According to r2SCAN, a free-standing (001) nanofilm (thickness 1.07 nm) of titanium disilicide (space group #70) (with a the shortest axis and c the longest, 5 atomic layers, with 5.1 Cl atoms/nm² adsorbed in an ordered layer on the top face) has a relaxed interlayer distance between layers 1 and 2 from the top of 2.146 Å, a relaxed interlayer distance between layers 2 and 3 from the top of 2.142 Å and a relaxed interlayer distance between layers 3 and 4 from the top of 2.144 Å. At the HSE06 on r2SCAN geometries level, an In atom (bonded to 6 O; 3.98 Å from the defect) at an O vacancy holding one H (charge -1; as H on metal; the missing O was bonded to 2 In and 1 Ga; nearest metals In at 1.9 Å, Ga at 1.9 Å, In at 2.4 Å, Zn at 2.6 Å and Zn at 3.3 Å) in non-crystalline In–Ga–Zn oxide with [In]:[Ga]:[Zn] = 2:1:3 (remark: such values missed their lab check, which had only other elements; a learned potential made the glass; it may ionize in a larger cell; metals trap two of the electrons, and in HSE06 such forms are almost never as stable as charge +1; the sign means little, as η is near 1) shows a C_Q (e²qQ/h) of ¹¹⁵In of -345 MHz. At the r2SCAN molecular dynamics level, one impact of a neutral 15 eV Ar atom on single-layer WSe₂ nanosheet (incident along the normal, aimed at a point 0.1 Å from the highest atom, which is Se, on a line that passes 0.10 Å from Se at the top and 1.81 Å from W 1.7 Å below the top, slab at 0 K, depths below the host's highest atom, negative above it) (remark: one trajectory, not a mean) shows a projectile's kinetic energy 68.4 fs into the simulation of 2.53 eV, a projectile's kinetic energy 86.9 fs into the simulation of 2.56 eV and a projectile's kinetic energy 105.4 fs into the simulation of 2.56 eV. At the r2SCAN level, a Zn atom (bonded to 4 O; 2.61 Å from the defect) at interstitial H (charge +1; as a hydroxyl; nearest metals Zn at 2.4 Å, Zn at 2.5 Å, Zn at 2.6 Å, In at 2.7 Å and Zn at 3.0 Å) in amorphous In-Zn oxide (In:Zn = 1:2) (remark: such values missed their lab check; a learned potential made the glass) shows a C_Q(⁶⁷Zn) of 23.3 MHz and an electric-field-gradient (EFG) asymmetry η of 0.47. According to r2SCAN on HSE06 geometries, a Ca-on-Al substitution adjacent to the H interstitial in alpha-alumina (charge +1, spin 1/2, about C1 symmetry, nucleus: O with 3 Al at 1.85 to 1.94 Å, 1 Ca at 2.08 Å and 1 O at 2.10 Å, 2.1 Å from the atom with the most spin) (remark: in a test radical the isotropic part was over 25% off the all-electron value) has a ¹⁷O A_iso of -92.3 MHz and a ¹⁷O dipolar hyperfine coupling T (A∥ = a_iso + 2T) of -61.6 MHz. At the HSE06 on r2SCAN geometries level, an O atom (bonded to 1 In and 2 Ga; 2.54 Å from the defect) at an O vacancy (charge +2; the missing O was bonded to 3 In and 1 Ga; nearest metals In at 2.1 Å, Ga at 2.2 Å, In at 2.3 Å, In at 2.6 Å and Ga at 3.4 Å) in amorphous In-Ga oxide (In:Ga = 1:1) (remark: such values missed their lab check; a learned potential made the glass) shows a ¹⁷O quadrupole coupling constant (C_Q) of 5.89 MHz. According to PBE0-D3(BJ)/SMD//B3LYP-D4, the aqueous reaction with reactants HF and Sn(OH)₃(OSnF₃) and products SnF₄ and Sn(OH)₄ (undissociated molecules at 1 mol/L in pure water, no explicit solvent) (remark: checked against only a few measurements; the continuum hydrates HF too weakly) has a reaction Gibbs energy ΔrG at 25 °C of -7.3 kJ mol⁻¹. At the r2SCAN molecular dynamics level, one impact of a neutral 50 eV Ar atom on fluorinated (1̄11) surface of monoclinic HfO₂, carrying 18.3 F per nm², after 4.6 exchanges per nm², each of an O for 2 F (incident along the normal, aimed at a point 0.1 Å from the highest Hf atom, on a line that passes 1.35 Å from F 1.2 Å above the top and 1.67 Å from F 1.0 Å above the top, slab at 0 K, depths below the host's highest atom, negative above it) (remark: one trajectory, not a mean) shows a distance from the projectile to the nearest atom at 28.7 fs of 1.83 Å, a distance from the projectile to the nearest atom at 36 fs of 2.48 Å, a distance from the projectile to the nearest atom at 43.1 fs of 2.96 Å and a distance from the projectile to the nearest atom at 50.1 fs of 3.51 Å. According to r2SCAN+rVV10, the band of the umbrella of CH3 bonded to Si (3 modes per cell) at the reacting site after the step SiMe3(NMe2) → SiMe3* + NMe2* on bare InP(110) surface (1.5 nm² cell) (remark: the product may have lower forms) has a lowest harmonic frequency in the band of 1232 cm⁻¹, a harmonic frequency ω of the band's highest-frequency mode of 1260 cm⁻¹, a harmonic wavenumber for polarization perpendicular to the surface of 1250 cm⁻¹ and a harmonic IR band position for light polarized parallel to the surface of 1236 cm⁻¹. At the harmonic transition-state theory on r2SCAN+rVV10//rev-vdW-DF2 level, the reaction acac* → CH3C(CH)O* + CH3CO* on Al/Cu-terminated η2-CuAl(001) (axes b < c < a) (acac: acetylacetonate) (remark: the same calculation in rev-vdW-DF2 missed its lab check on barriers) shows a log10(kf/s⁻¹) at 200 °C of 5.0, a log10(kf/s⁻¹) at 300 °C of 6.1, a log10(kf/s⁻¹) at 400 °C of 6.9 and a log10 of the reverse rate constant in s⁻¹ at 300 °C, per site at unit coverages of 7.1. At the PBEsol level, a 6-atom Al cluster on bare RuO2(110) (remark: the slab's magnetism may be an artefact; the same calculation in r2SCAN+rVV10 missed its lab check; reactions weren't searched for, so a lower one may exist) shows an energy of the configuration with broken surface bonds relative to the lowest-energy intact one of -6.53 eV. At the LAK on r2SCAN geometries level, SiGe (F-43m) with Pb on 1.56% of the Ge sites (3.7×10²⁰ cm⁻³) (ordered alloy, periodic array of neutral dopants, at the undoped r2SCAN lattice, no spin-orbit coupling) (remark: not checked against measurements) shows a CBM-referenced L-valley energy of the dopant-free host of 0.451 eV and a change from undoped to doped in the band-edge-referenced energy of the L conduction valley of -0.022 eV. At the PBEsol on r2SCAN geometries level, Ir diffusing interstitially in tantalum carbide (space group #225) (remark: not checked against measurements) shows a 3D migration barrier of 2.02 eV, a dissolution energy of Ir at the rate-limiting saddle point (reference: bulk iridium) of 11.24 eV, an E_int − E_min, with E_int for the true interstitial and E_min for the lowest-energy form, on a host site of 0.53 eV and a diffusion barrier between interstitial sites, excluding paths that rest on a host atom's site of 1.49 eV. According to TASK, a single Si vacancy in the near-interface region of Si₃N₄ on (111)-oriented Si (3.7 Å into the Si from interface 1, at a site bonded to 4 Si) (remark: one site in one model; one charge is only metastable; the defect moves or rebonds away from this site; the same calculation in HSE06 missed its lab check) has a +2/+1 CTL with respect to the VBM of Si of -0.41 eV, a +2/0 CTL with respect to the VBM of Si of -0.78 eV, a +1/0 CTL with respect to the VBM of Si of -1.16 eV and a -1/-2 CTL with respect to the VBM of Si of 1.33 eV. According to r2SCAN, an Rh atom inserted into amorphous TeO₂ (charge +2, mean over cells' lowest sites) (remark: a learned potential made the glass) has an atoms-in-molecules (AIM) charge on Rh of 1.06 e and a net magnetic moment (spin) of 1 μ_B. At the r2SCAN+rVV10 level, the band of the rock of CH3 bonded to N (the 2nd highest in wavenumber of 3 such; one mode per cell) at the reacting site after the step SiMe3(NMe2) → SiMe3* + NMe2* on W(110)-(2×1)-O with O in threefold hollows at half-monolayer coverage (1.1 nm² cell) (remark: not checked against measurements; the product may have lower forms) shows an infrared intensity I⊥ (per cell, field perpendicular to the surface plane) of 0.5 km/mol. According to r2SCAN, an In atom (bonded to 6 O; 3.85 Å from the defect) at interstitial H (charge -1; as H on metal; nearest metals In at 1.8 Å, In at 2.0 Å, Ga at 3.2 Å, Zn at 3.3 Å and Ga at 3.5 Å) in amorphous In-Ga-Zn oxide (In:Ga:Zn = 3:1:1) (remark: not checked against measurements; a learned potential made the glass; usually not the lowest form at this charge; without the cell's charged background, about 0.2 eV higher per unit of positive charge; with the core hole its sign may differ) has an initial-state In 1s core-level shift (CLS) from the mean In binding energy in the defect-free film of -0.19 eV and a defect-induced initial-state shift in the In 1s binding energy of the same atom of -0.15 eV. At the r2SCAN with half a core hole level, an O atom (neighbours Ga at 1.83 Å (which has 4 O), Ga at 1.84 Å (4 O), In at 2.33 Å (4 O); 3.62 Å from the defect) at an O vacancy (charge 0; the missing O was bonded to 1 In, 1 Ga and 1 Zn; nearest metals Zn at 1.5 Å, In at 1.6 Å, Ga at 2.6 Å, Ga at 3.3 Å and In at 3.7 Å) in amorphous InGaZnO₄ cooled from the melt at 3 K/ps (remark: such values missed their lab check; a learned potential made the glass) shows an O K-edge onset energy relative to that of the same atom in the defect-free cell of -0.35 eV and an O K-edge XAS centroid shift vs. the same atom in the defect-free structure of -0.05 eV. At the r2SCAN with semicore states level, a Zn atom (bonded to 4 O at 2.00 to 2.11 Å) in amorphous In-Ga-Zn oxide (In:Ga:Zn = 1:3:6) (defect-free, quenched sample 5) (remark: such values missed their lab check; a learned potential made the glass) shows a C_Q(⁶⁷Zn) of 26.7 MHz. At the PBEsol on HSE06 geometries level, a C-on-O substitution adjacent to a Si-on-Zr substitution in monoclinic zirconia (space group #14) (charge -1, spin 1/2, on the O site with 4 Zr at a mean 2.21 Å, about C1 symmetry, nucleus: O with 3 Zr at 2.04 to 2.17 Å, 3.12 Å from the atom with the most spin) (remark: this charge is never the stable one) shows a ¹⁷O A_iso of -5.29 MHz, a ¹⁷O dipolar hyperfine coupling T (A∥ = a_iso + 2T) of -3.23 MHz, a ¹⁷O CQ of -0.70 MHz and a N↑ − N↓ in the atom's Voronoi cell of 0.026 electrons. According to r2SCAN on HSE06 geometries, a F-on-O substitution in zircon (ZrSiO₄) (charge 0, spin 1/2, about Cs symmetry, nucleus: Si with 4 O at 1.62 to 1.63 Å, 3.54 Å from the atom with the most spin) (remark: this charge is never the stable one; the isotropic part lacks core polarization) has an isotropic part of the ²⁹Si hyperfine tensor of -9.85 MHz and an A_dip(²⁹Si) (A∥ = A_iso + 2A_dip) of -0.67 MHz. According to r2SCAN+rVV10, polar orthorhombic (Pca21) HfO2 with Ba on 3.12% of the cation sites and Mo on 3.12% of the cation sites (stress-free, one quasi-random Hf30BaMoO64 cell, single domain, axis 1 the long one and 3 along the polarization as counted from fluorite) (remark: not checked against measurements; functionals disagree widely) has a d33,f (clamped film, along c) of -4.73 pm/V. According to one-shot HSE06 on r2SCAN+rVV10 orbitals and geometries, a substrate-free Hf₀.₅Zr₀.₅O₂ film 6 cation layers thick, cut parallel to the (101) plane of the tetragonal P42/nmc crystal (indexed on a 3.6 × 3.6 × 5.2 Å cell, Hf and Zr in alternate planes, bare, doped with 1 Zn for Hf and 1 O vacancy per 45 Å² cell, dopants in the second cation layer) (remark: not checked against measurements; the doped film is only metastable) has an E_sol (wurtzite ZnO consumed, monoclinic HfO₂ released) of 0.290 eV per Zn. At the r2SCAN level, the Mn interstitial in iridium monosilicide (space group #62) shows a partial charge on manganese from Bader analysis of 0.50 e, a local magnetic moment on Mn of 2.57 μ_B, a defect relaxation volume of 14.7 Å³, a shortest manganese-silicon distance of 2.26 Å and a shortest manganese-iridium distance of 2.50 Å. According to RPBE on rescaled r2SCAN geometries, O at a vacancy trap on the B sublattice of tantalum diboride (space group #191) (O next to 1 B, including the vacancy's formation, O taken from H2O with release of H2, removed B referred to the pure element) (remark: not checked against measurements; the real crystal is probably full of vacancies, unlike this ideal one) has an E_sol (no ZPE) of 3.15 eV and an E_sol incl. r2SCAN ZPE of 2.96 eV. At the RPBE at r2SCAN's lattice level, N on O's site next to Si on In's site in bixbyite In2O3 (space group Ia-3) (charge +4, C1 symmetry, local vibrational mode: the 2nd highest of 6 found about its light atoms, mainly a stretch of O-Si) (remark: its lab check passed, but had no case like this; the defect has a further local mode, which wasn't calculated) shows a harmonic frequency of 968 cm⁻¹. At the rev-vdW-DF2//r2SCAN+rVV10 level, the etch reaction ZnF2(s) + 2 THF(g) → ZnF2(THF)2(g) of bulk ZnF2 (space group P42/mnm) (remark: only r2SCAN+rVV10 has a lab check's verdict) shows an overall reaction energy, normalised to the number of atoms removed of 0.78 eV. According to r2SCAN on r2SCAN+rVV10 geometries, the reaction Zn-O + NH3 → Zn-NH2 + H-O of one molecule with one Zn-O bond in a-ZnSnO₃ (at one 1.91 Å bond picked as typical, with the attacked Zn bonded to 4 O, and the leaving O to 2 Zn and 1 Sn at angles of 103° and 117° to the bond) (remark: barely checked against measurements; a learned potential made the glass; other bonds change too; probably about 0.2 eV too low, to judge by coupled cluster on molecules; the search is unsure in glasses with a metal; includes a lasting rearrangement of the glass) has an E(TS) − E(free molecule) − E(empty glass) of 1.87 eV. According to HSE06 on r2SCAN+rVV10 geometries, an (010)-oriented 180° domain boundary in polar orthorhombic Hf₀.₈₇₅Ti₀.₁₂₅O₂, space group Pca2_1 (with the tetragonal pattern reversed and the polar layers in register, which is locally Pbca, one random arrangement of 168 sites) (remark: not checked against measurements) has a domain wall energy density of -2 mJ/m². At the RPBE//rev-vdW-DF2 level, the reaction Ru(CH3)Cp(CO)2* → Ru(cyclo[CCHCHCHCH])(CH3)(CO)2* + H* on Ru(0001) precovered with 7.5 NH per nm² (1.59 nm² cell) (remark: the layer has a lower arrangement that the search missed) shows an apparent activation energy relative to the gas-phase reactant of 1.30 eV and a TS energy shift, covered minus clean surface, gas-referenced of 1.34 eV. According to HSE06, Ca on Ga's site next to Ti on Ga's site in β-Ga2O3 (space group C2/m) (charge +1, spin 1/2, on the Ga site with 6 O at a mean 2.00 Å and the Ga site with 6 O at a mean 2.00 Å, about C1 symmetry, nucleus: O with 3 Ga at 1.84 to 1.97 Å, 2.79 Å from the atom with the most spin) has a smallest-magnitude principal value of the ¹⁷O hyperfine tensor of -1.93 MHz, an oxygen-17 hyperfine interaction tensor eigenvalue with the middle absolute value of -2.19 MHz, a ¹⁷O principal hyperfine coupling constant (largest in magnitude) of -35.2 MHz and a core spin-polarisation contribution to A_iso(¹⁷O) of 9.16 MHz. At the HSE06 level, interstitial Cl near the interface of amorphous Al2O3 on amorphous InGa3Zn2O8 (1.3 Å into the amorphous InGa3Zn2O8 from interface 2, bonded to 1 Ga + 1 In + 1 Zn at charge +1, bonded to 1 Ga + 1 Zn at charge -1) (remark: one site in one model; the defect moves or rebonds away from this site) shows a net magnetic moment (spin only) in charge state -1 of 0.00 μ_B, a shortest interatomic distance from the Cl atom to a bonded neighbour, Zn, charge state -1 of 2.448 Å and an IAO charge of the Cl atom, charge state -1 of -0.34 e.